We ran r²SCAN+rVV10 on the reaction O-H* + AlMe3 → O-AlMe2* + CH4 (first ligand exchange) on hydroxylated rutile SnO2(110) with 4.7 terminal OH and 4.7 bridging OH per nm² (1.29 nm² cell) (remark: other bonds change too; sensitive to the slab's thickness) and found that its Bader charge of the reacting H atom at the transition state is 0.52 e, its Bader charge of the reacting Al atom at the transition state is 2.43 e and its Bader charge of the reacting C atom at the transition state is -0.67 e. We ran r²SCAN+rVV10 on the reaction Cl* + H* → HCl(g) (recombinative desorption) at two bonded surface atoms (C-Cl and C-H) on otherwise H-terminated diamond (110) surface (1.07 nm² cell) (remark: the saddle may be that of another motion) and found that its Bader charge of the reacting H atom at the transition state is 0.29 e and its Bader charge of the reacting Cl atom at the transition state is -0.29 e.